hydroxylated monoclinic HfO₂ (-111) facet with 2.3 terminal OH and 2.3 μ-OH groups per nm², surface Hf atom (bonded to 6 O and H; 1.6 Å below the adsorbate-free surface's top heavy atom; one of 2 alike) beside intact adsorbed SiH4, coverage = 0.76/nm2 | HSE06 ΔSCF on r2SCAN+rVV10 geometries (remark: its lab check passed, but had no case like this; its calibration, in a metal, may not carry over; less sure for a transition metal in a compound) | Hf 4f7/2 XPS peak position on a binding-energy scale zeroed at the adsorbate-free surface's vacuum level and calibrated with one measured line 21.37 eV